DFT results

| compound | space group | method | calculated bandgap [eV] |
|---|---|---|---|
| HfLu2S5 | C2/m, #12 | HSE | 2.25 |